formula & symmetry & theory & energy of mixing from LaGaO3 and LaAlO3 in the R-3c structure [meV/atom] \\
\hline
La2AlGaO6 & R-3 & PBE & 4.085 \\